Computed values

- wurtzite GaN, vacancy-H pair (v_Ga–Hᵢ), charge -1, spin 1/2, about C1 symmetry, nucleus: Ga with 4 N at 1.92 to 1.95 Å, 1.94 Å from the atom with the most spin: hybrid DFT (HSE06) (remark: the sign means little, as η is near 1) CQ(⁶⁹Ga) 11.1 MHz, asymmetry parameter η 0.90
- β-Ga₂O₃, gallium–oxygen divacancy (VGa–VO), charge 0, spin 1/2, on the Ga site with 4 O at a mean 1.84 Å and the O site with 3 Ga at a mean 1.91 Å, about Cs symmetry, nucleus: Ga with 4 O at 1.81 to 1.89 Å, 3.29 Å from the atom with the most spin, mean of 2 alike: DD-PBE0 on HSE06 geometries CQ(⁶⁹Ga) 18.1 MHz, atomic spin population (Voronoi partitioning) -0.001 electrons
- InGaZnO₄ (P2/m), Zn antisite on the In site (ZnIn), Ga and Zn ordered in rows, charge 0, spin 1/2, on the In site with 6 O at a mean 2.19 Å, about C2h symmetry, nucleus: Ga with 5 O at 1.87 to 2.17 Å, 3.89 Å from the atom with the most spin, mean of 2 alike: hybrid DFT (HSE06) CQ(⁶⁹Ga) 8.37 MHz, asymmetry parameter η 0.51, atomic spin population (Voronoi partitioning) 0.000 electrons